DFT results

When the gas-phase dissociative electron attachment e⁻ + C4F10 → n-C3F7⁻ + CF3 (parent molecule: decafluorobutane) is calculated with r2SCAN-D4//ωB97X-D3(BJ) (remark: not checked against measurements), the thermochemical threshold Eth(0 K) is 1.78 eV.